## Mo10Si5P (C2, No. 5), neutral molybdenum monovacancy (V_Mo) (15-fold site), 32-atom cell
r2SCAN+D3(BJ)-ATM results
density of states within about 0.4 eV of the Fermi level: 0.598 states/eV per atom

## CrNi5 (Amm2)
BEEF-vdW results
remark: doubtful
magnetic moment: 0.23 μB/atom

## Nb4V2Mo3 (P-3m1), (11-20) surface, 4.5 Å film
r2SCAN+SOC results
work function: 4.47 eV

## CaZnSbH (P3m1, No. 156)
r2SCAN results
lattice constant a: 4.331 Å
lattice constant c: 4.828 Å

## CaZnAl (Imm2, No. 44), (100) surface plane, 9.0 Å film
PBEsol results
remark: doubtful
density of states within about 0.2 eV of the Fermi level: 0.653 states/eV per atom

## Y8Si3Te3Se (R-3m, No. 166), neutral interstitial hydrogen (H_i), 30-atom cell
SG4 results
density of states within about 0.4 eV of the Fermi level: 0.398 states/eV per atom

## Cs3IrH6 (Fm-3m), (110) surface, 9.5 Å film
HSE06 results
surface energy: 0.30 J/m2

## Ta3B2 (P4/mbm), Zn substituting for Ta (6-fold site), 1 in 18
r2SCAN results
lattice constant a: 6.172 Å
lattice constant c: 3.295 Å
mean distance from the doped site to its 6 nearest neighbours: 2.489 Å
change in volume per atom: -0.149 %